Simulation summary

rev-vdW-DF2 run on dissociation of adsorbed AlH(CH₃)F into adsorbed Al(CH₃)F and an adsorbed H atom on Al-terminated γ-TiAl(110) (remark: this method missed its lab check) finished: activation energy (E_a) relative to the adsorbed reactant state = 0.01 eV, E_a,app (from the gas-phase reactant) = -1.85 eV